Calculated properties

Formula & System & Functional & Remark & Result \\
\hline
Mo(110), with half a layer of O in threefold hollows (2×1) & surface Mo atom (bonded to O and 10 Mo, and to O of the adsorbate; 1.1 Å below the adsorbate-free surface's top heavy atom) beside intact adsorbed SiMe3(OMe), coverage 0.89 per nm² & PBEsol ΔSCF on r2SCAN+rVV10 geometries & its lab check passed, but had no case like this; at best metastable, as a reacted form is lower & binding energy of the Mo 3d5/2 photoemission line (zero at the Fermi level, calibrated using one measured line) 228.15 eV; ΔBE(Mo 3d5/2) vs. the substrate peak 0.25 eV \\
Al$_{2}$O$_{3}$ (amorphous, 7.2 surface F per nm²) & Mo atom (in F6Mo; bonded to 6 F, and to O of the surface) of reacted MoF6 (turned into F6MoO (with O from the slab, on Al)), 0.90 nm⁻² coverage & HSE06 ΔSCF on r2SCAN+rVV10 geometries & its lab check passed, but had no case like this; one small patch, and a learned potential made the glass; the surface is metastable, as it has a lower form; its calibration, in a metal, may not carry over; other products may be lower; less sure, as electrons probably drifted into a level that the hole pulls down; functionals disagree widely; less sure for a transition metal in a compound & Mo 3d5/2 core ionization energy (relative to the vacuum level of the surface with no adsorbate, calibrated using one experimental peak) 242.83 eV \\